Calculated properties

WC predicts that a (11-20)-oriented surface of Li<sub>2</sub>TaNbO<sub>6</sub> [R-3] (5.2-Å-thick slab) has an ionisation energy of 6.61 eV.
r2SCAN gives the (10-10) surface of wurtzite AlN [P63mc] (16.2 Å film) an ionisation energy of 5.80 eV. In experiments on AlN (P63mc), the ionisation energy is 9.5 eV (air-exposed epitaxial film, unchanged after sputter and anneal, synchrotron ARUPS).